With HSE06 + spin-orbit coupling, we obtain for positive charge carriers (holes) in TaSeO5 (P1) (remark: The holes are so heavy that they may hop rather than move in bands, which the calculation assumes) a S at carrier concentration 1e+18 cm⁻³ and T = 600 K of 778 μV K⁻¹, a S at carrier concentration 1e+19 cm⁻³ and T = 600 K of 580 μV K⁻¹, a S at carrier concentration 1e+20 cm⁻³ and T = 600 K of 381 μV K⁻¹ and a S at carrier concentration 1e+21 cm⁻³ and T = 600 K of 180 μV K⁻¹.
With r2SCAN + spin-orbit coupling, we obtain for electrons in Ca2TiSiO6 (Fm-3m) a S at carrier concentration 1e+18 cm⁻³ and T = 600 K of -769 μV K⁻¹, a S at carrier concentration 1e+19 cm⁻³ and T = 600 K of -571 μV K⁻¹, a S at carrier concentration 1e+20 cm⁻³ and T = 600 K of -374 μV K⁻¹ and a S at carrier concentration 1e+21 cm⁻³ and T = 600 K of -189 μV K⁻¹.
Calculations on electrons in RhSn (P213) with r2SCAN + spin-orbit coupling (remark: The undoped crystal's own electrons and holes change the coefficient by 10 μV/K or more up to 10²¹ per cm³ at 300 K, up to 10²¹ at 600 K and up to 10²¹ at 900 K, and the second set's often at heavier doping and lower temperature too. Those values, of which some even have their sign reversed, hang on the overlap, and on giving electrons and holes the same relaxation time. HSE06 gives these bands no gap) yield a S at carrier concentration 1e+18 cm⁻³ and T = 600 K of 39 μV K⁻¹, a S at carrier concentration 1e+19 cm⁻³ and T = 600 K of 39 μV K⁻¹, a S at carrier concentration 1e+20 cm⁻³ and T = 600 K of 37 μV K⁻¹ and a S at carrier concentration 1e+21 cm⁻³ and T = 600 K of -9 μV K⁻¹.
With HSE06 + spin-orbit coupling, we obtain for electrons in the conduction band of ScBiTeO6 (P-31c) a S at carrier concentration 1e+18 cm⁻³ and T = 600 K of -565 μV K⁻¹, a S at carrier concentration 1e+19 cm⁻³ and T = 600 K of -371 μV K⁻¹, a S at carrier concentration 1e+20 cm⁻³ and T = 600 K of -209 μV K⁻¹ and a S at carrier concentration 1e+21 cm⁻³ and T = 600 K of -100 μV K⁻¹.
Calculations on positive charge carriers (holes) in TaLaO4 (I41/a) with r2SCAN + spin-orbit coupling yield a S at carrier concentration 1e+18 cm⁻³ and T = 600 K of 832 μV K⁻¹, a S at carrier concentration 1e+19 cm⁻³ and T = 600 K of 634 μV K⁻¹, a S at carrier concentration 1e+20 cm⁻³ and T = 600 K of 435 μV K⁻¹ and a S at carrier concentration 1e+21 cm⁻³ and T = 600 K of 237 μV K⁻¹.
With HSE06 + spin-orbit coupling, we obtain for holes in BaBe2Si2O7 (Pmn21) (remark: The holes are so heavy that they may hop rather than move in bands, which the calculation assumes) a S at carrier concentration 1e+18 cm⁻³ and T = 600 K of 828 μV K⁻¹, a S at carrier concentration 1e+19 cm⁻³ and T = 600 K of 630 μV K⁻¹, a S at carrier concentration 1e+20 cm⁻³ and T = 600 K of 432 μV K⁻¹ and a S at carrier concentration 1e+21 cm⁻³ and T = 600 K of 237 μV K⁻¹.
Calculations on holes in InAlSb2 (R3m) with HSE06 + spin-orbit coupling yield a S at carrier concentration 1e+18 cm⁻³ and T = 600 K of 461 μV K⁻¹, a S at carrier concentration 1e+19 cm⁻³ and T = 600 K of 276 μV K⁻¹ and a S at carrier concentration 1e+20 cm⁻³ and T = 600 K of 138 μV K⁻¹.
With HSE06 + spin-orbit coupling, we obtain for positive charge carriers (holes) in SnCa5S6 (C2/m) a S at carrier concentration 1e+18 cm⁻³ and T = 600 K of 740 μV K⁻¹, a S at carrier concentration 1e+19 cm⁻³ and T = 600 K of 541 μV K⁻¹, a S at carrier concentration 1e+20 cm⁻³ and T = 600 K of 343 μV K⁻¹ and a S at carrier concentration 1e+21 cm⁻³ and T = 600 K of 145 μV K⁻¹.
With r2SCAN + spin-orbit coupling, we obtain for electrons in the conduction band of InScCu2O4 (P-3m1) (remark: The undoped crystal's own electrons and holes change the coefficient by 10 μV/K or more up to 10¹⁸ per cm³ at 900 K, and the second set's often at heavier doping and lower temperature too. Those values hang on the gap, and on giving electrons and holes the same relaxation time. r2SCAN usually makes a gap too narrow. HSE06 gives these bands a gap of 2.10 eV) a S at carrier concentration 1e+18 cm⁻³ and T = 600 K of -511 μV K⁻¹, a S at carrier concentration 1e+19 cm⁻³ and T = 600 K of -315 μV K⁻¹ and a S at carrier concentration 1e+20 cm⁻³ and T = 600 K of -138 μV K⁻¹.
With HSE06 + spin-orbit coupling, we obtain for holes in Sr3CaO4 (Cmmm) a S at carrier concentration 1e+18 cm⁻³ and T = 600 K of 814 μV K⁻¹, a S at carrier concentration 1e+19 cm⁻³ and T = 600 K of 616 μV K⁻¹, a S at carrier concentration 1e+20 cm⁻³ and T = 600 K of 420 μV K⁻¹ and a S at carrier concentration 1e+21 cm⁻³ and T = 600 K of 237 μV K⁻¹.
With r2SCAN + spin-orbit coupling, we obtain for electrons in the conduction band of Zn3Rb2S4 (Ibam) a S at carrier concentration 1e+18 cm⁻³ and T = 600 K of -418 μV K⁻¹, a S at carrier concentration 1e+19 cm⁻³ and T = 600 K of -226 μV K⁻¹ and a S at carrier concentration 1e+20 cm⁻³ and T = 600 K of -78 μV K⁻¹.
With HSE06 + spin-orbit coupling, we obtain for positive charge carriers (holes) in HfSrSi3O9 (P-6c2) a S at carrier concentration 1e+18 cm⁻³ and T = 600 K of 764 μV K⁻¹, a S at carrier concentration 1e+19 cm⁻³ and T = 600 K of 566 μV K⁻¹, a S at carrier concentration 1e+20 cm⁻³ and T = 600 K of 368 μV K⁻¹ and a S at carrier concentration 1e+21 cm⁻³ and T = 600 K of 172 μV K⁻¹.
With r2SCAN + spin-orbit coupling, we obtain for electrons in the conduction band of PtSe4 (P21/c) (remark: The undoped crystal's own electrons and holes change the coefficient by 10 μV/K or more up to 10²¹ per cm³ at 300 K, up to 10²¹ at 600 K and up to 10²¹ at 900 K, and the second set's often at heavier doping and lower temperature too. Those values hang on the overlap, and on giving electrons and holes the same relaxation time. r2SCAN can close a real gap. HSE06 gives these bands no gap) a S at carrier concentration 1e+18 cm⁻³ and T = 600 K of -15 μV K⁻¹, a S at carrier concentration 1e+19 cm⁻³ and T = 600 K of -15 μV K⁻¹, a S at carrier concentration 1e+20 cm⁻³ and T = 600 K of -18 μV K⁻¹ and a S at carrier concentration 1e+21 cm⁻³ and T = 600 K of -32 μV K⁻¹.
With HSE06 + spin-orbit coupling, we obtain for positive charge carriers (holes) in GaScO3 (R-3) a S at carrier concentration 1e+18 cm⁻³ and T = 600 K of 852 μV K⁻¹, a S at carrier concentration 1e+19 cm⁻³ and T = 600 K of 654 μV K⁻¹, a S at carrier concentration 1e+20 cm⁻³ and T = 600 K of 456 μV K⁻¹ and a S at carrier concentration 1e+21 cm⁻³ and T = 600 K of 259 μV K⁻¹.
With r2SCAN + spin-orbit coupling, we obtain for electrons in Na2UO4 (Pbam) (remark: The electrons are so heavy that they may hop rather than move in bands, which the calculation assumes) a S at carrier concentration 1e+18 cm⁻³ and T = 600 K of -826 μV K⁻¹, a S at carrier concentration 1e+19 cm⁻³ and T = 600 K of -627 μV K⁻¹, a S at carrier concentration 1e+20 cm⁻³ and T = 600 K of -428 μV K⁻¹ and a S at carrier concentration 1e+21 cm⁻³ and T = 600 K of -226 μV K⁻¹.
With HSE06 + spin-orbit coupling, we obtain for electrons in the conduction band of B1 BiY a S at carrier concentration 1e+18 cm⁻³ and T = 600 K of -13 μV K⁻¹, a S at carrier concentration 1e+19 cm⁻³ and T = 600 K of -13 μV K⁻¹, a S at carrier concentration 1e+20 cm⁻³ and T = 600 K of -13 μV K⁻¹ and a S at carrier concentration 1e+21 cm⁻³ and T = 600 K of -16 μV K⁻¹.